At the HSE06 level, InAlN2 (space group P3m1, #156) shows a calculated Eg^dir of 2.09 eV. In the lab, Al0.5In0.5N (alloy, wurtzite, P63mc) shows an optical gap of 2.56 eV (film, sputtered on sapphire, degenerate n-type 10^20-10^21 cm-3, Burstein-Moss shifted).
At the r2SCAN level, SrIn2N2 (space group R-3m, #166) shows an incompressibility of 98 GPa.
According to PBE0, BaLu2O4 (space group Pnma, #62) has a calculated Eg^dir of 5.46 eV, a calculated electronic band gap Eg with SOC included of 5.43 eV, a density of 8.78 g cm⁻³ and a ΔE vs. competing phases of -1 meV per atom.
According to ensemble Monte Carlo (on r2SCAN's valleys corrected by HSE06), Ba4SrO5 (space group I4/m, #87) (remark: still rising where the simulation ends) has an electron vd,max (600 K) of 1.008 10⁷ cm/s.
According to r2SCAN, tetragonal hafnium tetrafluoride has a magnetic moment per atom of 0.00 Bohr magnetons per atom.
At the r2SCAN level, (CH8N5)(C4N5) (space group P21) shows a density of 1.43 g cm⁻³, a ΔE vs. competing phases of 287 meV per atom and a cohesion energy of 4.44 eV atom⁻¹.
According to BSE on r2SCAN, Y2ZrO5 (space group C2/c, #15) has an O K-edge XLD of 1.22 Mb and a Bethe-Salpeter exciton binding energy Eb of the first O 1s absorption peak of -0.1 eV.
According to Boltzmann equation in r2SCAN+rVV10, CdZn2O3 (space group Cc, #9) has a fractional contribution of intermode tunnelling to κph at room temperature from the phonon Boltzmann equation in r2SCAN of 2.48 %, a r2SCAN Boltzmann-transport lattice thermal conductivity anisotropy (highest/lowest direction) at room temperature of 1.20, a smallest eigenvalue of the κL tensor at room temperature (r2SCAN-BTE) of 8.23 W m-1 K-1, an average phonon broadening relative to mode frequency at room temperature from the BTE with the r2SCAN functional of 1.07 % and an isotropic average of the lattice thermal conductivity tensor at room temperature (Boltzmann transport, r2SCAN meta-GGA) of 9.16 W m-1 K-1.
According to r2SCAN, a (10-16)-oriented Nb4W2Mo3 surface (space group P-3m1, #164) has a work function Φ of 3.90 eV.
At the HSE06 level, HgZnSeS (space group R3m, #160) shows a calculated bandgap energy of 1.19 eV.
At the r2SCAN+rVV10 level, Ba3AlSb3 (space group Cmce, #64) shows a max. principal κL (300 K, BTE, r2SCAN) of 1.25 W m-1 K-1.
According to r2SCAN, a (100)-oriented Mg2ZnSe2S surface (space group Cmc21, #36) has a surface energy per unit area of 0.49 J m⁻².